First-principles data

[DFT-r2SCAN] tetragonal Ba2CuO4Y (space group P4/mmm, No. 123): average volume per atom = 19.2 Å³ per atom